We ran MACE-MPA-0 (machine-learned potential) on rhombohedral TiNb$_3$Co$_7$Cu (No. 160) and found that its wavenumber of the lowest-lying optical phonon at the Brillouin zone centre (negative if imaginary) is 64.44 cm^-1.

When rhombohedral ordered Cd$_{0.8}$Zn$_{0.2}$S$_{0.2}$Te$_{0.8}$ (No. 160) is calculated with Stillinger-Weber (force field), the wavenumber of the lowest-lying optical phonon at the Brillouin zone centre (negative if imaginary) is 31.39 cm^-1.